First-principles data

SCAN+rVV10 gives ZrHf2Mg(110) [P4mm, No. 99] (8.8 Å slab) a N(E) within ~0.2 eV of EF of 0.983 states/eV per atom. SevenNet-l3i5 (machine-learned potential) predicts that Ni8PtCo2(100) [C2/m, No. 12] (18.4 Å slab) has a surface energy σ of 2.6 J m-2.